Calculated properties

Calculations on O (space group P42/mnm) (at 1.5 GPa) with r²SCAN+D3(BJ) yield a magnetic moment of 1.00 μB per atom.

With r2SCAN meta-GGA, we obtain for NiPdPtFe5 (space group Amm2) (-0.5% (001) biaxial strain) a magnetic moment of 2.00 μB per atom.